compound; symmetry; functional; remark; MgTe–NiTe mixing energy (P63/mmc endmembers as reference) [meV per atom]
MgNi5Te6; P-31m; PBEsol; doubtful: the cell and its end members may not have kept one structure; 106.1
hexagonal MgNi₂Te₃; P6₃22; PBEsol; doubtful: the cell and its end members may not have kept one structure; 190.4